Task: estimate the GGA-PBE result for SnPbSSe (112̄0) (No. 160) (12.8 Å film).
Answer: IP 4.52 eV

Q: What does WC give for α-lithium gallate (112̄0) (No. 166) (4.4 Å film)?
A: The IP is 5.50 eV.

Task: estimate the GGA-PBEsol result for the (11-20) surface of HfSiC2 (R3m) (11.5 Å film).
Answer: IP 3.64 eV

Q: What does HSE06@PBE give for an isolated sheet of tetradymite-type Bi₂Se₂Te (2 layers)?
A: The IP is 5.89 eV.

Q: What does GGA-PBEsol give for an isolated sheet of Bi₂Te₂S (No. 160) (3 layers) (remark: doubtful)?
A: The IP is 4.27 eV.

Q: What does r2SCAN meta-GGA give for CdZn₂Hg₃S₃Se₃ (101̄0) (No. 157) (12.4 Å film)?
A: The IP is 5.93 eV.

Q: What does GGA-PBEsol give for SnGeSeTe (110) (No. 99) (5.9 Å film)?
A: The IP is 4.22 eV.

Q: What does SCAN give for the (100) surface of GaPO4 (I-4) (9.9 Å film)?
A: The IP is 8.90 eV.

Task: estimate the r2SCAN+D3(BJ) result for a sheet of GeCrTe3 (R-3) (1 layer).
Answer: IP 5.13 eV

Task: estimate the GGA-PBE result for alpha-alane (112̄0) (11.2 Å film).
Answer: IP 6.59 eV

Q: What does GGA-PBE give for NbTaO₅ (100) (No. 31) (3.8 Å film)?
A: The IP is 6.56 eV.

Task: estimate the PBEsol+D3 result for ordered In₀.₅Al₀.₅N (112̄0) (No. 160) (8.3 Å film).
Answer: IP 5.08 eV